Calculated properties

[a mean-field microkinetic model on optB88-vdW//rev-vdW-DF2 (worse than guessing on published processes)] thermal ALD of Ir on Ir(100) from IrF6, then NH3, doses: 10 Pa for 2 s then 100 Pa for 10 s, with 5 s purges (remark: this model missed its lab check; etching; that may be false, as this functional puts deposition too far uphill): net areal density of Ir atoms added per cycle at 200 °C = -0.20 atoms/nm², net areal density of Ir atoms added per cycle at 400 °C = -2.6 atoms/nm²